Computed values

* gas-phase dissociation SiI(OMe)3⁻ → SiI(OMe)2 + OCH3⁻: ωB97M-V//ωB97X-D3(BJ) (remark: not checked against measurements; the ion is at best metastable) ΔE of dissociation at 0 K 3.55 eV
* low-density non-crystalline InGaZnO4 (mass density 4.75 g/cm³), O atom (bonded to 2 In and 1 Ga; 3.07 Å from the defect) at an O vacancy (charge +2; the missing O was bonded to 3 In and 1 Ga; nearest metals In at 2.4 Å, In at 2.6 Å, Ga at 2.7 Å, In at 3.0 Å and Zn at 3.6 Å): LAK on r²SCAN geometries (remark: such values missed their lab check; a learned potential made the glass; the structure isn't a minimum in HSE06; includes a lasting rearrangement of the glass) ¹⁷O quadrupole coupling constant (C_Q) 2.68 MHz
* Mo(N(CH3)2)3(NH2) adsorbed on Mo/N-terminated β-Mo2N(001): rev-vdW-DF2 net QTAIM charge on the adsorbate -0.65 e, ΔΦ (after minus before adsorption) at one adsorbate per 1.62 nm² -1.00 eV, highest unscaled harmonic adsorbate frequency ω_max 3429 cm^-1
* RuCp2 adsorbed on amorphous SiO2 with 4.1 OH per nm², coverage 0.69 per nm², intact: RPA@PBEsol//r²SCAN+rVV10 (remark: not checked against measurements; one small patch, and a learned potential made the glass; the surface is metastable, as it has a lower form) adsorption energy E_ads (negative = exothermic) -0.75 eV
* diamond cubic Si (Fd-3m, no. 227), complex formed by substitutional In and Fe at an interstitial site, charge 0, spin 3/2, about C2v symmetry, nucleus: In with 4 Si at 2.51 to 2.62 Å and 1 Fe at 2.74 Å, part of the defect, 2.74 Å from the atom with the most spin: HSE06 (remark: the isotropic part lacks core polarization) smallest-magnitude principal value of the ¹¹⁵In hyperfine tensor -13.2 MHz, intermediate-magnitude principal value of the ¹¹⁵In hyperfine tensor -22.1 MHz, A(¹¹⁵In) principal value (largest in magnitude) 23.4 MHz
* surface step CH3CC* + O* → CH2CC* + OH* on the (0001) face of ruthenium: harmonic transition-state theory on optB88-vdW//rev-vdW-DF2 (remark: the same calculation in rev-vdW-DF2 missed its lab check on barriers) base-10 logarithm of the per-site forward rate constant in s⁻¹ at 200 °C and unit coverages -2.5, base-10 logarithm of the per-site forward rate constant in s⁻¹ at 300 °C and unit coverages 0.1, base-10 logarithm of the per-site forward rate constant in s⁻¹ at 400 °C and unit coverages 1.9, log10 of the reverse reaction rate per site in s⁻¹ at unit coverages and 300 °C 7.5
* hydroxylated monoclinic ZrO2(-111), with 4.5 bridging OH per nm², reaction C6H11O* + H2 → C6H12O + H* at a full inhibitor layer of 3-hexyne (bound by hexyne + H* → C6H11*; 3.0 per nm²), 1.33 nm² cell: ωB97M-V//r²SCAN+rVV10 (remark: r2SCAN+rVV10 missed its lab check on layers' densities and losses) final-state energy with products adsorbed, relative to reactants at infinite separation 1.12 eV, ΔE, separated reactants → separated products 2.26 eV, byproduct desorption energy, E_des 1.14 eV
* aqueous cleavage of the Zn-O bond of Zn(OH)(H2O)2-OGa(OH)2(H2O) (a cluster model of an oxide of In, Ga, Zn or Sn, such as IGZO or ITO) by F⁻, 3 additional explicit water molecules, 1 M etchant, pathway in which the metal first binds the incoming group: ωB97M-V/C-PCM//B3LYP-D4 (remark: this method missed its lab check; includes the metal's uptake of water; the metal may hold too few waters; forms with a further bridge, which can be much lower, were left out) G_rel of the reactant complex (RC) at 25 °C, with the infinitely separated reactants set to zero -2.5 kJ mol⁻¹, ΔG_TS1 relative to the sum of the isolated reactants (Zn–F bond making, T = 25 °C) 15.1 kJ mol⁻¹, ΔG(separated reactants → intermediate) at 25 °C, with the bond still intact and a new ligand other than water on the metal -16.5 kJ mol⁻¹, free energy of the second transition state (Zn–O bond breaking) relative to the isolated reactants at 25 °C 10.2 kJ mol⁻¹, ΔG of the product complex vs. separated reactants (25 °C) -2.8 kJ mol⁻¹
* the reaction CH3C(CH3)NH* → CH3C(CH3)N* + H* on Mo(110): optB88-vdW//rev-vdW-DF2 (remark: the same calculation in rev-vdW-DF2 missed its lab check) activation energy from the adsorbed reactant 0.60 eV, TS energy vs. gas-phase reactant -1.48 eV
* bare Cu(111) as against amorphous SiO2 with 4.1 × 10¹⁴ OH/cm², initial uptake of (cyclopentadienyl)tris(dimethylamido)hafnium after the inhibitor benzenethiol (100 Pa; a layer with a one-molecule gap in each cell wherever it stays), precursor partial pressure 10 Pa: transition-state theory on r²SCAN+rVV10 (no better than guessing on published processes) (remark: this method missed its lab check on sticking probabilities; first steps on ideal surfaces, not a film's selectivity; one patch of a glass that a learned potential made; the limits are for a further step that takes 1 s or no time; the slab has a lower form; this approach missed its lab check on selectivity; uptake on Cu(111) is rough) lower bound on the uptake rate on Cu(111) relative to that on SiO2 at 150 °C, as log10 -33.8, lower bound on the uptake rate on Cu(111) relative to that on SiO2 at 250 °C, as log10 -28.6, lower bound on the uptake rate on Cu(111) relative to that on SiO2 at 350 °C, as log10 -25.0, log10(uptake rate on Cu(111) / uptake rate on SiO2) at 150 °C, upper limit -25.0, log10(uptake rate on Cu(111) / uptake rate on SiO2) at 250 °C, upper limit -21.5, log10(uptake rate on Cu(111) / uptake rate on SiO2) at 350 °C, upper limit -19.0
* gaseous FeCl2(CO)⁺, sextet, cation of: carbonyldichloroiron: ωB97M-V//ωB97X-D3(BJ) ΔEel(sextet → quartet) 0.54 eV
* (0001)-oriented wurtzite Al0.67Sc0.33N between short-circuited titanium-terminated TiN(111) electrodes, idealized single-domain stack with sharp interfaces, film of 12 cation planes with minority cations ordered in zigzag chains, its in-plane lattice imposed on TiN (NaCl prototype): PBEsol with a finer k-mesh on r²SCAN+rVV10 geometries (remark: the same calculation in HSE06 missed its lab check; the electrode is strained by up to 5.6%) Schottky barrier for electrons ΦBn (P away from the contact) 0.50 eV, conduction-band offset from the electrode Fermi level (P toward the interface) 1.48 eV, depth of the valence-band maximum below the electrode Fermi level (P away from the interface) 2.38 eV, p-type SBH (polarization into the interface) 1.41 eV